formula & space group & case & experiment & functional & result \\
\hline
LiGaTe2 & P4_12_12 & - & - & DFT (r2SCAN) & net magnetic moment μ 0.00 μB/atom \\
WSi2O7 & C2 & - & - & r2SCAN+rVV10 & ΔE vs. competing phases 16 meV per atom \\
Ti3Ag2Ge3 & C2/m & NSP calculation & - & DFT (r2SCAN) & ΔHf -0.41 eV per atom \\
Nb6Mn6Si4BAs & P-62m & - & - & DFT (r2SCAN) & net magnetic moment μ 0.00 μB/atom \\
MnO & Pm-3n & - & MnO (manganosite, Fm-3m): formation enthalpy -92 kcal/mol (298 K) & r2SCAN+U & ΔHf -1.87 eV per atom \\
Ba4CuN3 & P21/c & - & - & DFT (r2SCAN) & V/N 25.1 Å³/atom \\
Cr3O4 & I41/amd & - & - & hybrid DFT (HSE06) & average altermagnetic splitting ⟨ΔE⟩ from HSE06 0.030 eV \\
Li3Mg2Hf2O6N & C2/m & - & - & DFT (r2SCAN) & density 6.36 g/cm³; ΔE vs. competing phases 39 meV per atom; cohesive energy 5.83 eV per atom \\
NaNi3O6 & I4_1/amd & - & - & r2SCAN+U+rVV10 & net magnetic moment μ 0.00 μB/atom \\
2H-NbS2 & P6_3/mmc & - & - & hybrid DFT (HSE06) & computed smallest valence-to-conduction band separation at the same k-point 0.63 eV \\
BeGa2O4 & Fd-3m & - & - & DFT (r2SCAN) & V/N 9.0 Å³/atom \\
Zn3Fe2SiS8 & P-4 & - & - & hybrid DFT (HSE06) & computed band gap 2.08 eV \\
Nb4Fe4Ge3Si4 & I4/mmm & - & - & DFT (r2SCAN) & largest site-resolved magnetic moment 1.82 μB; net magnetization 0.00 T; abs(P(EF)) 0.00 %; E(lowest non-FM order) − E(FM) -40.2 meV per magnetic atom \\
GeSbAsSe5 & P2_1 & - & - & r2SCAN+rVV10 & ΔHf -0.23 eV per atom \\
MnFe2N3 & Imm2 & (010) surface & - & DFT (r2SCAN) & surface formation energy 1.63 J/m2 \\
Ba3V4Ag3 & C2/m & no spin & - & DFT (r2SCAN) & V/N 27.0 Å³/atom \\